VPd3 (space group Pm-3m) (+0.8% biaxial strain in the (111) plane) was studied in r²SCAN (remark: not the ground state; without LO-TO splitting), where its highest zone-center phonon frequency equals 209 cm⁻¹.
Within HSE06, tetragonal BaCuGe<sub>3</sub> (space group I4mm) (remark: doubtful: it includes the strain energy of another functional's geometry) is found to have a formation energy of -0.35 eV per atom.
tetragonal Rh<sub>4</sub>PtAl<sub>5</sub> (space group P4/mmm) was studied in r²SCAN, where its formation energy equals -1.12 eV per atom.
rhombohedral Zr<sub>2</sub>TiS<sub>3</sub>Se<sub>3</sub> (space group R3) was studied in rVV10, where its formation energy equals -1.42 eV per atom.
rhombohedral Mg<sub>2</sub>Pb<sub>2</sub>SnS<sub>5</sub> (space group R3m) (under uniaxial strain of +2.4% in the [0001] direction, other dimensions fixed) was studied in HISS, where its calculated band gap equals 0.86 eV.
Within r²SCAN, triclinic MgBi<sub>4</sub>O<sub>8</sub> (space group P-1) is found to have a volume of 15.2 Å³ per atom.
Ti3Sn (space group Cmcm) was studied in HSE06, where its lowest optical phonon at the zone centre (negative if imaginary) equals 97.49 cm⁻¹.
Within LDA, trigonal AlSiP (space group P3m1) (-3% [0001] uniaxial strain) is found to have an energy relative to the unstrained cell of 9.309 meV/atom and a uniaxial stress, positive in tension of -4.944 GPa.
trigonal ordered HgBe<sub>2</sub>S<sub>1.5</sub>Se<sub>1.5</sub> (space group P3m1) was studied in GGA-PBEsol (remark: without LO-TO splitting), where its highest zone-center phonon frequency equals 636 cm⁻¹.
Within DD-PBE0, cubic Ca<sub>3</sub>GeO<sub>5</sub> (space group P-43m) (constrained to the Sr<sub>3</sub>GeO<sub>5</sub> lattice) is found to have a calculated band gap of 4.79 eV.
TaNiGe (space group P-6m2) was studied in r²SCAN, where its formation energy equals -0.30 eV per atom.
Ag2CdSiTe4 (space group I-42m) was studied in LDA, where its volume equals 30.1 Å³ per atom.
Within HSE06, cubic calcium dichloride (space group Fm-3m) is found to have a calculated band gap of 6.28 eV. In experiments on CaCl2 (Pnnm), the band gap is 10.5 eV (single crystal, XPS and quantum yield).
Within GGA-PBEsol, tetragonal yttrium disilicide (+1.5% biaxial (001) strain at constant perpendicular cell length) is found to have a calculated band gap of 0.00 eV. When unstrained YSi2 (phase not stated) is measured, the band gap is 0 eV (metallic, no gap).
wurtzite BeTe (space group P63mc) was studied in GGA-PBEsol, where its calculated band gap equals 2.10 eV. Experimentally, BeTe (F-43m) has a band gap of 2.8 eV.
CaLaAuZn (space group F-43m) was studied in SOGGA, where its volume equals 24.0 Å³ per atom.
Within GGA-PBEsol, monoclinic ordered CdSe<sub>0.6</sub>Te<sub>0.4</sub> (space group C2/m) is found to have a volume of 24.2 Å³ per atom.
Within GGA-PBEsol, L-Mg<sub>2</sub>NF is found to have a lowest optical phonon at the zone centre (negative if imaginary) of 110.9 cm⁻¹, a mean lattice thermal conductivity at 300 K of 15.13 W/(m K), a lattice thermal conductivity across the c axis at 300 K of 16.95 W/(m K) and a mean lattice thermal conductivity at 300 K with a single isotope of each element of 15.43 W/(m K).
Within HSE06, orthorhombic Ca<sub>2</sub>Rh<sub>2</sub>Hg (space group Immm) is found to have a density of states within about 0.2 eV of the Fermi level of 0.411 states/eV per atom.
InSb (space group P21/m) was studied in GGA-PBEsol, where its mean distance from the Sb site to its 12 nearest neighbours equals 3.498 Å.
Within r²SCAN, hexagonal LaCuAl (space group P-62m) is found to have a density of 5.941 g/cm³, a mean distance to the nearest neighbour of 2.830 Å, a lattice constant a of 7.295 Å, a lattice constant c of 4.175 Å and a mean distance from the Cu site to its first shell of neighbours of 2.900 Å.
Within PBEsol on HSE06 bands with spin–orbit coupling, tetragonal Al<sub>2</sub>CS (space group P-4m2) is found to have an electron mobility at 300 K (mean over directions) of 826.2 cm²/(V s), an electron mobility at 300 K (in the basal plane) of 823.3 cm²/(V s), an electron mobility at 300 K (along c) of 831.9 cm²/(V s), a hole mobility at 300 K (mean over directions) of 171.5 cm²/(V s), a hole mobility at 300 K (in the basal plane) of 113.5 cm²/(V s) and a hole mobility at 300 K (along c) of 287.5 cm²/(V s).
Within r²SCAN, cubic Hf<sub>2</sub>LiGa (space group Fm-3m) is found to have a formation energy of -0.15 eV per atom.
rhombohedral PbB<sub>2</sub>SnO<sub>6</sub> (space group R-3) (+3% [0001] uniaxial strain) was studied in GGA-PBEsol, where its energy relative to the unstrained cell equals 2.475 meV/atom and its uniaxial stress, positive in tension equals 2.219 GPa.